First-principles data

When Mg replacing In, plus added H, near the interface of an amorphous Al₂O₃ layer on amorphous In₃GaZn₂O₈ (2.4 Å into the a-In₃GaZn₂O₈ from interface 1) is calculated with r²SCAN (remark: one site in one model; the glass itself may hold the carrier; the same calculation in HSE06 missed its lab check), the +2/0 CTL referenced to the VBM of amorphous In₃GaZn₂O₈ is 0.04 eV. When interstitial-type H defect near the boundary of non-crystalline HfO₂ on non-crystalline In₃GaZn₂O₈ (amorphous In₃GaZn₂O₈ layer, 3.0 Å away from interface 1, bonded to 1 oxygen when the charge is +1, and to 1 gallium and 1 indium when it is -1) is calculated with r²SCAN (remark: one site in one model; one charge is only metastable; the same calculation in HSE06 missed its lab check), the +1/0 CTL referenced to the VBM of amorphous In₃GaZn₂O₈ is 4.08 eV and the +1/-1 CTL referenced to the VBM of amorphous In₃GaZn₂O₈ is 2.33 eV.